Measurements on unstrained CdTe (F-43m) find a refractive index of 2.74 (single crystal, average index).
Task: estimate the DFT-HSE06 result for cinnabar cadmium telluride in No. 152 (+3.6% shear strain between [11-20] and [0001]).
Answer: optical absorption threshold at 10 per micron 2.710 eV, reflectance at 589 nm 32.87 %, n at 589 nm 3.666, optical constant k at λ = 589 nm 0.273, n at 193 nm 1.387 and optical constant k at λ = 193 nm 2.392